We ran HISS on W on Hf's site next to a vacancy of Hf in monoclinic HfO2 [P21/c] (net spin 1 μB at charge +1 and 0 μB at charge 0, in a metastable form at charge 0) (remark: one charge is never the lowest (negative U); such values missed their lab check) and found that its emission width at 0 K (electron capture at charge +1) is 0.60 eV.